First-principles data

At the PBEsol level, the (110) surface plane of tetragonal hafnium zirconium germanide (HfZr2Ge) (P42/n) shows a work function of 3.6 eV.
At the r²SCAN+rVV10 level, rhombohedral TlAsO3 (R-3) shows a formation energy of -1.3 eV/atom.
According to r2SCAN, MgSe (P63/mmc) has a volume of 25 Å³/atom.
According to r2SCAN, cubic magnesium telluride (MgTe) (Pm-3n) has a shear modulus of 7 GPa and a Young's modulus of 20 GPa.
At the r2SCAN level, a (112)-oriented tetragonal intermetallic Ti2FeCo5 surface (P4/mmm) shows a surface energy of 2.3 J/m2.
According to r2SCAN, orthorhombic rhenium cobalt boride (Re3CoB3) (Cmcm) has a volume of 10 Å³/atom.
According to derived from HSE06, and from the study of doping limits (r²SCAN+rVV10, against HSE06's band edges), trigonal magnesium zinc selenide (Mg8ZnSe9) (P3m1) has a span between the two doping limits of 1.60 eV.
At the r2SCAN level, trigonal zinc titanium nitride (ZnTiN2) (P3m1) shows a formation energy of -1.0 eV/atom.
At the r2SCAN level, Ni6Cu3Ga2Si (Immm) shows a shear modulus of 77 GPa and a Young's modulus of 206 GPa.
At the r2SCAN level, the (110) surface of PdCdSb (F-43m) shows a work function of 4.6 eV.
At the r²SCAN+rVV10, against HSE06's band edges level, H at an interstitial site in orthorhombic cadmium beryllium telluride (CdBe4Te5) (Cmc21) shows a defect's deepest level, from the nearer band edge of 0.69 eV, a defect's donor level, below the conduction-band bottom of 2.00 eV, a defect's acceptor level, above the valence-band top of 0.69 eV and a formation energy of interstitial H⁺ at the valence-band top of 1.38 eV.
According to r²SCAN+rVV10, GaGe2As (I-42d) has a formation energy of 0.0 eV/atom.
According to r2SCAN, the (100) surface plane of monoclinic sodium yttrium bromide (Na3YBr6) (P21/c) has a surface energy of 0.2 J/m2.
At the r2SCAN level, KCa2La2Fe2TiSbO12 (P-1) shows a mean surface energy of the equilibrium shape of 0.28 J/m², a share of the equilibrium shape on its main form of face of 82 %, a flatness of the equilibrium shape of 7.92, an elongation of the equilibrium shape of 1.05 and a sphericity of the equilibrium shape of 0.48.
According to RPBE, a (102)-oriented monoclinic Cu6Sn5 surface has a work function of 4.2 eV.
According to r²SCANh, rhombohedral Ti2TaP6TeO24 (R3) has a calculated band gap of 2.6 eV.
According to HSE06, monoclinic La2O2(O2) (C2/m) has a calculated least direct gap of 5.44 eV.
According to r2SCAN, rhombohedral iron copper silicide (Fe13Cu2Si4) (R-3m) has a largest atomic moment of 2.72 μB, a magnetisation of 1.64 T, a size of the spin polarisation at Fermi level of 30 % and a lead of parallel spins over the best other order of 21 meV per magnetic atom.
At the HSE06+D3 level, monoclinic TlCd3O(OH)4F3 (P21) shows a calculated least direct gap of 2.67 eV, a calculated band gap with spin-orbit coupling of 2.65 eV, a density of 6.31 g/cm³ and an energy above competing phases of 8 meV/atom.
At the r2SCAN level, Nb4AlSb2 (I4/mcm) shows a bulk modulus of 127 GPa.
According to r²SCAN+U, hexagonal yttrium nickel aluminum oxide (Y3NiAlO7) (P63) (remark: the magnetic order is undecided) has a largest atomic moment of 1.62 μB, a magnetisation of 0.16 T and a lead of parallel spins over the best other order of 0.0 meV per magnetic atom.
According to r2SCAN, a (10-13)-oriented hexagonal Be4TeO7 surface (P63mc) (remark: may be polar) has a surface energy of 1.9 J/m2.
According to r²SCAN+U, tetragonal nickel zirconium oxide (Ni2Zr7O16) (I41/amd) has a volume of 11 Å³/atom.
At the r2SCAN level, orthorhombic intermetallic Ti4Ru3Pt (Pmmm) shows a shear modulus of 80 GPa and a Young's modulus of 215 GPa.
According to r2SCAN, tetragonal Hf3GeO8 (I-42m) has a formation energy of -3.3 eV/atom.
At the r²SCAN+rVV10 level, orthorhombic BaLaHfTaO4N2 (Cmc21) shows a volume of 15 Å³/atom.
According to HSEsol, rhombohedral lanthanum nickel fluoride (LaNiF6) (R-3) has a volume of 11 Å³/atom.
According to r2SCAN, the (001) surface plane of tetragonal ruthenium aluminum silicide (Ru2Al2Si) (I4/mmm) has a surface energy of 1.7 J/m2.
According to r2SCAN, rhombohedral yttrium hafnium nitride (YHfN2) (R-3m) has a volume of 13 Å³/atom.
According to r2SCAN, Li2SiSe2S (Cmc21) has an electrons' distance to the next band at their edge of 0.43 eV, a holes' least distance to the next band, among the states near their edge of 0.00 eV, a hole mass in the lightest direction of 0.61 mₑ, a hole mass in the heaviest direction of 2.99 mₑ, a distance from the holes' edge to the other spin's of 0.00 eV and a holes' distance to the next band at their edge of 0.02 eV.
According to r2SCAN, hexagonal intermetallic ZrPtGa (P-62c) has a volume of 18 Å³/atom.
At the r2SCAN level, orthorhombic LaYSiPoO4 (Pbcm) shows a density of 6.85 g/cm³ and a cohesive energy of 6.40 eV/atom.